{"compound": "F₆H₃In₂Tl", "space_group": "C2/m, monoclinic", "method": "PBEsol", "remark": "doubtful: the cell and its end members may not have kept one structure", "ΔH_mix relative to TlHF₂ (R3̄m) and InHF₂ (R3̄m) [meV per atom]": -0.246}
{"compound": "F₆H₃InTl₂", "space_group": "C2/m, monoclinic", "method": "HSE06", "remark": "doubtful: it includes the strain energy of another functional's geometry", "ΔH_mix relative to TlHF₂ (R3̄m) and InHF₂ (R3̄m) [meV per atom]": -0.158}